transition-state theory on r²SCAN+rVV10 run on a single Ni adatom on bare GaN(10-10) (remark: this method missed its lab check on barriers; assumes that the spin changes freely along the path; functionals disagree on its spin) finished: hopping rate per path in the second easiest direction at 25 °C = 5e-11 s⁻¹, hopping rate per path in the second easiest direction at 100 °C = 2.1e-06 s⁻¹, hopping rate per path in the second easiest direction at 250 °C = 0.39 s⁻¹, hopping rate per path in the second easiest direction at 400 °C = 320 s⁻¹
transition-state theory on RPBE with r²SCAN+rVV10's prefactor run on a single Rh adatom on W(110), with half a layer of O in threefold hollows (2×1) (remark: the same calculation in r2SCAN+rVV10 missed its lab check on barriers; the adatom is metastable, as it's lower once it enters or rearranges the surface; the prefactor is assumed, and may be tenfold off) finished: hopping rate per path in the second easiest direction at 25 °C = 5.7e-21 s⁻¹, hopping rate per path in the second easiest direction at 100 °C = 2.1e-14 s⁻¹, hopping rate per path in the second easiest direction at 250 °C = 6.4e-07 s⁻¹, hopping rate per path in the second easiest direction at 400 °C = 0.0090 s⁻¹
transition-state theory on r²SCAN+rVV10 run on Cu adatom on Cu(110), ε_biax = +1.5% (remark: not checked against measurements) finished: hopping rate per path in the second easiest direction at 25 °C = 1.2e-10 s⁻¹, hopping rate per path in the second easiest direction at 100 °C = 4e-06 s⁻¹, hopping rate per path in the second easiest direction at 250 °C = 0.55 s⁻¹, hopping rate per path in the second easiest direction at 400 °C = 390 s⁻¹